{"formula": "BaCa₂MgO", "sg": "P4/mmm, #123", "case": "keeping the BaSr₂MgO lattice", "xc": "MACE-MPA-0 (machine-learned potential)", "remark": "without LO-TO splitting", "highest zone-center phonon [cm⁻¹]": 187}
{"formula": "K₂AgI₂Br", "sg": "Immm, #71", "xc": "PET-OMat-S (machine-learned potential)", "remark": "without LO-TO splitting", "highest zone-center phonon [cm⁻¹]": 125}